Computed values

formula  space group  case  method  remark  result
monoclinic HfO2  P21/c  Mo on Hf's site, charge -1, spin 3/2, about C1 symmetry, nucleus: O with 2 Hf at 2.02 to 2.10 Å and 1 Mo at 2.11 Å, 2.11 Å from the atom with the most spin  r2SCAN on HSE06 geometries  -  nuclear quadrupole coupling constant of ¹⁷O -1.94 MHz; spin-up minus spin-down electron count in the atom's Voronoi cell 0.073 electrons
monoclinic zirconia  No. 14  Sb_Zr center, charge 0, spin 1/2, about C1 symmetry, nucleus: O with 3 Zr at 2.15 to 2.23 Å and 1 Sb at 2.30 Å, 2.3 Å from the atom with the most spin  r2SCAN on HSE06 geometries  this charge is never the stable one  nuclear quadrupole coupling constant of ¹⁷O -2.16 MHz; spin-up minus spin-down electron count in the atom's Voronoi cell 0.127 electrons
c-indium oxide  -  Cu_In center, charge +1, spin 3/2, on the In site with 6 O at a mean 2.18 Å, about C1 symmetry, nucleus: O with 1 Cu at 2.05 Å and 3 In at 2.17 to 2.22 Å, 2.05 Å from the atom with the most spin  r2SCAN on HSE06 geometries  the ground state is unsure  nuclear quadrupole coupling constant of ¹⁷O -3.20 MHz; spin-up minus spin-down electron count in the atom's Voronoi cell 0.165 electrons
θ-alumina  -  V_Al center, charge -2, spin 1/2, on the Al site with 4 O at a mean 1.77 Å, about Cs symmetry, nucleus: O with 4 Al at 1.80 to 2.07 Å, 2.62 Å from the atom with the most spin, mean of 2 alike  r2SCAN on HSE06 geometries  -  nuclear quadrupole coupling constant of ¹⁷O -0.88 MHz; spin-up minus spin-down electron count in the atom's Voronoi cell 0.036 electrons
quartz (silica)  No. 154  Cr_Si center, charge -2, spin 2, about C2 symmetry, nucleus: O with 1 Si at 1.56 Å and 1 Cr at 1.98 Å, 1.98 Å from the atom with the most spin, mean of 2 alike  r2SCAN on HSE06 geometries  -  nuclear quadrupole coupling constant of ¹⁷O -2.90 MHz; spin-up minus spin-down electron count in the atom's Voronoi cell 0.071 electrons
HfZrO4  Pc  interstitial N, polar orthorhombic phase, Hf and Zr in alternate (001) planes, charge +2, spin 1/2, about C1 symmetry, nucleus: O with 2 Zr at 2.06 to 2.18 Å and 1 Hf at 2.09 Å, 2.49 Å from the atom with the most spin  r2SCAN on HSE06 geometries  -  nuclear quadrupole coupling constant of ¹⁷O 1.77 MHz; spin-up minus spin-down electron count in the atom's Voronoi cell 0.021 electrons
zircon-type hafnium silicate  -  N_O–H_i center, charge -1, spin 1/2, about C1 symmetry, nucleus: O with 1 Si at 1.61 Å and 2 Hf at 2.18 Å, 2.18 Å from the atom with the most spin  PBEsol on HSE06 geometries  this charge is never the stable one; not a gapped ground state in this method; the sign means little, as η is near 1  nuclear quadrupole coupling constant of ¹⁷O -2.46 MHz
IGZO (InGaZnO4)  No. 10  W_In–V_Ga center, Ga and Zn ordered in rows, charge +2, spin 1, on the In site with 6 O at a mean 2.19 Å, about C1 symmetry, nucleus: O with 2 Ga at 1.89 to 2.17 Å and 2 Zn at 1.98 to 1.99 Å, 4.27 Å from the atom with the most spin  DD-PBE0 on HSE06 geometries  the sign means little, as η is near 1  nuclear quadrupole coupling constant of ¹⁷O 2.83 MHz